1. amorphous indium zinc oxide with an atomic In:Zn ratio of 1:2, O atom (bonded to 2 In and 1 Zn at 1.88 to 2.05 Å), sample 4, generated by quenching, no defect introduced: r²SCAN with semicore states (remark: such values missed their lab check; a learned potential made the glass) C_Q (e²qQ/h) of ¹⁷O 4.34 MHz
2. prereaction complex for gas-phase formation of Ru(CH3O)2F3 and HF from Ru(CH3O)F4 and CH3OH by protonolysis, 2S + 1 = 4: r²SCAN-D4//ωB97X-D3(BJ) (remark: not checked against measurements) H(298 K) − ΣH(free reactants, 298 K) -132.1 kJ mol⁻¹
3. the gas-phase ligand exchange Ru(EtCp)(dmpd) + AlCl3 → Ru(EtCp)Cl + Al(dmpd)Cl2, dmpd: 2,4-dimethylpentadienyl: ωB97X-D3(BJ) Ru-Cl bond length in the first product (bond formed by the reaction) 2.26 Å, Mayer bond index for the Ru-Cl bond formed in the first product 0.87, partial atomic charge (Hirshfeld) on Ru in product 1 0.32 e, new Al–C bond length in the second product 1.99 Å, MBO(Al–C) for the new bond in the second product 1.73, Hirshfeld atomic charge of Al in the second reaction product 0.40 e
4. amorphous indium zinc oxide with an atomic In:Zn ratio of 1:5, O atom (neighbours Zn at 1.90 Å (which has 3 O), Zn at 1.98 Å (4 O), Zn at 2.02 Å (4 O), In at 2.44 Å (6 O); 2.45 Å from the defect) at an O vacancy (charge +2; the missing O was bonded to 4 Zn; nearest metals Zn at 2.0 Å, Zn at 2.1 Å, Zn at 2.3 Å, Zn at 2.5 Å and Zn at 3.3 Å), broadening width 1 eV, energies corrected to reproduce the experimental peak in ZnO: r²SCAN with a full core hole (remark: not checked against measurements; a learned potential made the glass; includes a lasting rearrangement of the glass) peak absorption cross section at the oxygen K edge (1st peak out of 3) 0.87 Mb, oxygen K-edge photoabsorption cross section at peak 2 of 3 0.96 Mb, σ_abs at the 3rd of 3 O K-edge peaks 0.36 Mb
5. fluorinated monoclinic HfO2(-111), with 18.3 F per nm², one impact of a neutral 50 eV Ar atom, incident at 75° from the normal, on a line that passes 0.66 Å from F 1.8 Å above the top and 1.29 Å from F 1.0 Å above the top, slab at 0 K, at the moment of the greatest force on the projectile: r2SCAN (remark: not checked against measurements; one trajectory, not a mean) potential energy relative to the slab at rest and the projectile at infinity 10.91 eV
6. H3PO4-assisted hydrolysis of the Si–N bond in the SiCN cluster model Si(OH)3-N(CH3)SiH3 in aqueous solution, extra explicit waters: 3, etchant: 1 M, mechanism: associative: LC-ωPBE-D3(BJ)/SMD//B3LYP-D4 (remark: this method missed its lab check) ΔGRC relative to isolated reactants (T = 25 °C) 11.5 kJ mol⁻¹, G_rel of the 1st TS (forming Si–O bond, 25 °C, zero at separated reactants) 33.4 kJ mol⁻¹, ΔG for forming the first intermediate, an adduct, from the separate reactants at 25 °C 19.8 kJ mol⁻¹, ΔG of the second intermediate vs. separated reactants (adduct, 25 °C) 18.5 kJ mol⁻¹, ΔG of the product complex vs. separated reactants (25 °C) -53.2 kJ mol⁻¹
7. 4H-SiC(0001):OH (1 OH per top Si), band of the Mo-O stretch of O bonded to Mo (mixed with the bend of OH bonded to Si; one mode per cell) at the reacting site after the step O-H* + MoO2Cl2 → O-MoO2Cl* + HCl, 1.0 nm² supercell: rev-vdW-DF2 (remark: not checked against measurements; an idealized termination; the product may have lower forms) out-of-plane IR intensity per cell 120 km/mol
8. zinc-blende GeSi, W dopant on a Ge site (W_Ge), ordered approximant, net defect charge -2 e: HSE06 (remark: from a small supercell, whose images affect the defect strongly) W self-force constant (same in all directions) 21.9 eV/Å²
9. C on Ga's site with added H near the interface of Al2O3 on GaN(0001), interface 1 (Al2O3 on Ga-polar GaN(0001)), 5.9 Å into the GaN: HISS (remark: one site in one model; the passivant doesn't stay bonded at the defect; not checked against measurements) final-minus-initial energy of the passivation reaction, exchanging atoms with molecular H2, at EF = Ev + Eg/2 of GaN -0.97 eV
10. amorphous In-Ga-Zn oxide (In:Ga:Zn = 2:1:1), O atom (bonded to 4 In; 3.11 Å from the defect) at an O vacancy (charge 0; the missing O was bonded to 3 In and 1 Zn; nearest metals Zn at 1.5 Å, In at 2.1 Å, In at 2.1 Å, In at 2.6 Å and In at 3.5 Å): HSE06 on r²SCAN geometries (remark: such values missed their lab check; a learned potential made the glass; it may ionize in a larger cell; the sign means little, as η is near 1) C_Q (e²qQ/h) of ¹⁷O -2.33 MHz
11. amorphous indium gallium oxide with an atomic In:Ga ratio of 3:1, In atom (bonded to 6 O; 3.72 Å from the defect) at an O vacancy holding one H (charge +1; as H on metal; the missing O was bonded to 3 In and 1 Ga; nearest metals Ga at 2.0 Å, In at 2.1 Å, In at 2.2 Å, In at 2.4 Å and In at 3.6 Å): LAK on r²SCAN geometries (remark: such values missed their lab check, which had only other elements; a learned potential made the glass) ¹¹⁵In C_Q 245 MHz
12. rutile GeO2 (space group P42/mnm), Hg dopant on a Ge site (Hg_Ge), net spin moment: 1 μB for charge +1, 2 μB for charge 0: DD-r²SCAN generalised configuration coordinate offset ΔQ between the +1 and 0 charge states 1.20 amu^½ Å, largest shift in atomic position between the relaxed +1 and 0 charge states 0.10 Å
13. SiCl4 adsorbed on Ni/Si-terminated NiSi(111) precovered with 7.8 Ni per nm², 1.16 nm² cell: rev-vdW-DF2 (remark: this method missed its lab check on clean surfaces) E_ads (negative if bound) -0.87 eV
14. α-cristobalite SiO2(101) slab bearing 4.9 single silanols (≡Si-OH) per square nanometer of surface, band of the antisymmetric deformation of CH3 bonded to C (4 modes per cell) at the reacting site after the step O-HfCl3* + iPrOH → O-HfCl2(OiPr)* + HCl (earlier: HfCl4 binds at O-H and loses Cl as HCl), 1.6 nm² supercell: r²SCAN+rVV10 (remark: such values missed their lab check in r2SCAN+rVV10; the product may have lower forms) ω_harm (intensity-weighted mean) 1477 cm^-1, harmonic vibrational frequency upon H-to-D isotopic substitution 1062 cm^-1
15. the gas-phase reaction MoCl4(NMe2) → MoCl4 + NMe2: a collision-limit estimate on CCSD(T)//PBE0-D3(BJ) (remark: not checked against measurements) log10 of the upper limit to the high-pressure-limit rate constant (s⁻¹) at 200 °C -2.3, log10 of the upper limit to the high-pressure-limit rate constant (s⁻¹) at 300 °C 1.3
16. CoSi (space group P213), B trapped at a vacancy of Si, B next to 7 Co and 6 Si, including the vacancy's formation, B taken from α-rhombohedral B, removed Si referred to the pure element: PBEsol on rescaled r²SCAN geometries (remark: not checked against measurements) energy of solution ΔE_sol (ZPE not included) 1.74 eV
17. bilayer of GaSe-type GaInS2 (S-Ga-In-S from the bottom) on PtSe2 in AbC BccB stacking, stacking listed bottom to top, anions in uppercase, layers strained to a common in-plane lattice constant: optB86b-vdW (remark: not checked against measurements) valence band maximum with respect to the top-surface vacuum level -6.084 eV, CB edge position vs. top vacuum level -4.803 eV
18. gaseous CoCp(SMe2)⁺, quartet, cation of: (cyclopentadienyl)(dimethyl sulfide)cobalt: ωB97X-D3(BJ) Hirshfeld charge of the cobalt atom 0.38 e, Hirshfeld charge on the Cp ligand 0.17 e, Hirshfeld charge on the dimethyl sulfide ligand 0.45 e, spin population (Hirshfeld) of the cobalt atom 2.56, total Hirshfeld spin population of the C5H5 fragment 0.38, Hirshfeld spin population on the dimethyl sulfide ligand 0.06
19. aluminum nitride (AlN), Ti dopant on an Al site (Ti_Al), charge 0, spin 1/2, about Cs symmetry, nucleus: Al with 4 N at 1.88 to 1.90 Å, 3.16 Å from the atom with the most spin, mean of 2 alike: r²SCAN on HSE06 geometries (remark: the isotropic part lacks core polarization) isotropic component of the aluminum-27 hyperfine interaction 9.88 MHz, axial part b of the aluminum-27 hyperfine interaction (A∥ = A_iso + 2b) 1.00 MHz
20. Ge3≡Ge• dangling bond near the GeO2/Ge(001) interface, 0.9 Å into the Ge from interface 1, total charge 0, reaction: Ge-H + NH3 → Ge-NH2 + H2: RPBE (remark: one path at one site in one model; a route with other bond changes is lower; an end point may not be fully relaxed; not checked against measurements) ETS − [E(neutral passivated site) + E(NH3, gas)] 3.03 eV
21. amorphous In-Ga oxide (In:Ga = 1:1), In atom (bonded to 5 O; 3.67 Å from the defect) at an O vacancy holding one H (charge +1; as H on metal; the missing O was bonded to 2 In and 1 Ga; nearest metals Ga at 1.7 Å, In at 2.2 Å, In at 2.3 Å, In at 3.6 Å and In at 3.7 Å): HSE06 on r²SCAN geometries (remark: such values missed their lab check, which had only other elements; a learned potential made the glass) ¹¹⁵In C_Q -196 MHz
22. aqueous SiF3-OSi(OH)3 + OH⁻ reaction (Si–O cleavage, SiO2 cluster model), extra explicit waters: 6, etchant: 1 M, mechanism: associative: r²SCAN-D4/SMD//B3LYP-D4 (remark: this method missed its lab check) ΔGRC relative to isolated reactants (T = 25 °C) -31.5 kJ mol⁻¹, G_rel of the 1st TS (forming Si–O bond, 25 °C, zero at separated reactants) -29.1 kJ mol⁻¹, ΔG for forming the first intermediate, an adduct, from the separate reactants at 25 °C -44.3 kJ mol⁻¹, free energy at 25 °C of the second activated complex (2 hydrogen transfers) relative to the sum of the individual reactant free energies -46.5 kJ mol⁻¹, ΔG of the second intermediate vs. separated reactants (adduct, 25 °C) -88.0 kJ mol⁻¹, free-energy change at 25 °C on going from the isolated reactants to the third transition state (formation of the Si-O bond) -55.5 kJ mol⁻¹
23. anatase-structured TiO2–ZrO2 ordered as a (100) superlattice, 3 and 1 cation planes in turn, stress-free, space group P21/m, the ideal anatase cell's axes, single domain at 0 K and fixed strain: r²SCAN+rVV10 with PBEsol's Born charges and ε∞ (remark: this method missed its lab check) avg. static dielectric constant κ 53.4, out-of-plane εs 71.7, static dielectric constant along a 71.9, b-axis static dielectric constant 61.1, static k value in the c direction 27.2
24. gaseous SiH(N(CH2)(CH3))(N(CH3)2)2: ωB97M-V//ωB97X-D3(BJ) GS spin multiplicity 2